Calculated properties

monoclinic ordered Si₀.₇₅Ge₀.₂₅C (Cm), Cm chemical order, 33% hetero-pairs
functional: HSE12
remark: doubtful: it includes the strain energy of another functional's geometry
relative energy taking the Cm atomic ordering with 42% unlike-species pairs as zero: -0.909 meV/atom